When Mn₂Zr₂CGe₂ (100) in I4/mmm (5.7 Å thick) is calculated with MACE-MPA-0 (machine-learned potential), the E_surf is 1.61 J/m^2.
When a neutral B antisite on the Fe site (14-fold site) in Fe₁₂B₅Si in Immm (36-atom cell, μi = μi(pure element)) is calculated with hybrid DFT (HSE06) (remark: doubtful: it includes the strain energy of another functional's geometry), the E_f is 2.37 eV.
We ran hybrid DFT (HSE06) on a neutral Ga antisite on the Al site (site 2 of 6) in ordered Sc₀.₁₂₅Ga₀.₁₂₅Al₀.₇₅N in Pm (32 atoms/cell) and found that its theoretical largest eigenvalue gap in the neighborhood of the Fermi level is 4.827 eV and its theoretical HOMO-LUMO gap is 4.827 eV.
We ran DFT (LDA) on In₃Ga₃P₄As₂ in Pmm2 and found that its theoretical largest eigenvalue gap in the neighborhood of the Fermi level is 0.413 eV and its theoretical HOMO-LUMO gap is 0.413 eV.
We ran LDA+U on CaTi₂WO₈ (100) in C2/m (10.5 Å thick) (remark: doubtful: it includes the strain energy of another functional's geometry) and found that its E_surf is 0.84 J/m^2.
When a 2D sheet of CaSb₂O₄ in C2/m (2-layer) is calculated with HISS, the theoretical smallest direct gap is 4.523 eV and the mh* (harmonic average over directions) is 1.050 m_e.
We ran GFN1-xTB (tight binding) on W2TiMoS8 in P3m1 (remark: doubtful: it relaxed to a cell whose proportions differ from the given one's by over 8%) and found that its electronic density of states near the Fermi level (within about 0.4 eV) is 0.268 states/eV per atom.
When a neutral O monovacancy (site 1 of 2) in Mg₂PtGaO₆ in R3 (40-atom cell, μi = μi(pure element)) is calculated with optB88-vdW (remark: doubtful: it includes the strain energy of another functional's geometry), the E_f is 2.70 eV.
We ran rev-vdW-DF2 on the (11-20) surface of Ti3InS6 in R-3 (11.6 Å film) (remark: doubtful: it includes the strain energy of another functional's geometry) and found that its E_surf is 0.53 J/m^2.
We ran vdW-DF-cx on La₂Zr₃Zn₂ (11-20) in R3m (7.6 Å thick) and found that its electronic density of states near the Fermi level (within about 0.2 eV) is 1.212 states/eV per atom.
When Pt substituting for Pd (site 2 of 3) in IrPd5 in P-6m2 (1 in 45) is calculated with PET-OMAD-S (machine-learned potential), the energy of substitution is -0.10 eV.
When InGaBAs₃ in P1 is calculated with HISS, the theoretical largest eigenvalue gap in the neighborhood of the Fermi level is 0.915 eV and the theoretical HOMO-LUMO gap is 0.915 eV.
When the (100) surface of Y2Ni2Cu3 in C2/m (13.2 Å film) is calculated with r2SCAN+rVV10, the work function φ is 3.20 eV.
When Ge substituting for In in ZnIn2 in Fm-3m (1 in 16) is calculated with DFT-PBEsol (remark: doubtful), the electronic density of states near the Fermi level (within about 0.4 eV) is 0.323 states/eV per atom.
We ran SevenNet-0 (machine-learned potential) on SrHfPt in P4/nmm (remark: doubtful: it relaxed to a cell whose proportions differ from the given one's by over 8%) and found that its formation energy per atom is -0.71 eV/atom.
When TiCo₆Al₅ (010) in Cmmm (6.0 Å thick) is calculated with DFT-PBEsol, the electronic density of states near the Fermi level (within about 0.2 eV) is 0.885 states/eV per atom.
When NbRuN in P4/nmm is calculated with DFT-PBEsol, the average volume per atom is 11.8 Å3/atom.
When Nb substituting for Sb in famatinite Cu3SbS4 in I-42m (1 in 4) is calculated with DFT (r2SCAN), the unit-cell parameter a is 5.362 Å, the cell parameter along the c axis is 10.67 Å, the average bond length at the dopant site (4 nearest neighbors) is 2.324 Å and the relative variation of the volume per atom is -0.979 %.
We ran DFT (r2SCAN) on Hg2Zn2Se3Te in R3m and found that its unit-cell parameter a is 4.237 Å and its cell parameter along the c axis is 42.22 Å.
We ran PET-MAD-S 1.6 (machine-learned potential) on Nb10MoW in C2/m and found that its average volume per atom is 17.8 Å3/atom.
We ran r2SCAN+D3(BJ) on ordered GaSe₀.₅S₀.₅ in Pm and found that its unit-cell parameter a is 6.344 Å, its b-axis length is 3.669 Å, its cell parameter along the c axis is 8.221 Å, its density ρ is 4.512 g cm⁻³, its ⟨dNN⟩ is 2.361 Å and its lattice angle β of the conventional cell is 105.5 degrees.
We ran HISS on HfTa₄Nb₅ (101) in P4/mmm (9.7 Å thick) and found that its work function φ is 3.71 eV.
When a 2D sheet of Ge₃Te₄ in R-3m (2-layer) is calculated with BEEF-vdW (remark: doubtful), the electronic density of states near the Fermi level (within about 0.2 eV) is 0.688 states/eV per atom.
When Nb₂VSe₄ (010) in C2/m (8.6 Å thick) is calculated with DFT-PBEsol (remark: not the ground state), the work function φ is 4.50 eV.